Calculated properties

Formula  Symmetry  Case  Theory  Remark  Result
InAlBP3  Pmn21  (100) surface, 11.1 Å film  r²SCAN  -  VBM depth below vacuum 5.46 eV
TaSn3S4Se4  No. 10  neutral missing Se atom (VSe) (next to 1 Sn and 2 Ta), 24-atom cell, chemical potentials of the pure elements  r²SCAN  doubtful: it includes the strain energy of another functional's geometry  ΔEf 1.64 eV
Cs4PtO4  No. 87  F-for-O substitution (FO), substituted fraction x = 1/16  r²SCAN  -  substitutional energy -2.41 eV
TiHfZrTaSe8  No. 10  -  LDA  -  volume 21.9 Å^3/atom
Cd5Zn2S4Se3  No. 160  -  HSE  -  cell length a 4.135 Å; c 71.74 Å
kusachiite (copper bismuth oxide)  -  Cl-for-O substitution (ClO), substituted fraction x = 1/16  SevenNet-l3i5 (machine-learned potential)  not the ground state  substitutional energy 1.26 eV
ThHg3  No. 194  Ag-for-Hg substitution (AgHg), substituted fraction x = 1/18  HSE  -  average DOS within approximately ±0.4 eV of the Fermi level 0.454 states/eV per atom
Rb2Mn3O4  P-1  -  MS1  not the ground state  maximum site-projected spin moment 4.457 μ_B
NbVO5  No. 11  (010) face, film thickness 3.7 Å  HISS  -  VBM depth below vacuum 8.79 eV
MgPSe3  -  Te-for-Se substitution (TeSe) in a sheet, substituted fraction x = 1/24  HISS  -  electron affinity (EA) 3.41 eV
YIr2GaSi  P4/nmm  Sc substituting for Y, 1 in 8  HSE  -  substitutional energy 0.11 eV
Rh2Cu3Ni3Pd4  No. 139  -  GGA-PBEsol  -  maximum site-projected spin moment 0.680 μ_B
Cs2ThI6  No. 225  -  MVS  doubtful  orientationally averaged effective hole mass (harmonic average) 1.182 mₑ
La3LuCo2Sn5  No. 8  -  HSE  -  volume 25.0 Å^3/atom
Ba10Bi4O3  No. 139  Si-for-Bi substitution (SiBi) (9-fold site), substituted fraction x = 1/8  r²SCAN+SOC  doubtful: it includes the strain energy of another functional's geometry  substitutional energy 1.46 eV
CaRuSn  No. 129  (100) face, film thickness 13.5 Å  TASK  -  vacuum work function 3.15 eV